| crystal | case | functional | remark | result |
|---|---|---|---|---|
| oxygen vacancy (V_O) close to the interface between amorphous HfO2 and amorphous InGaZn4O7 | depth in a-InGaZn4O7 = 1.8 Å, relative to interface 1 | DFT-HSE06 | one site in one model; one charge is only metastable; the glass itself may hold the carrier; a lower structure may be missing; this method missed its lab check | Fermi level above the amorphous InGaZn4O7 VBM at which charge states +2 and 0 have equal formation energy 3.13 eV |
| interstitial O near the a-Al2O3/a-InGaZn4O7 interface | d = 0.1 Å from interface 1 into a-Al2O3, bonding: 2 O (q = +2), 2 Al + 3 Zn (q = -2) | DFT-r2SCAN | one site in one model; one charge is only metastable; the glass itself may hold the carrier; not converged with the cell's size; its depth differs with its charge; the same calculation in HSE06 missed its lab check | Fermi level above the amorphous InGaZn4O7 VBM at which charge states +1 and 0 have equal formation energy -0.09 eV |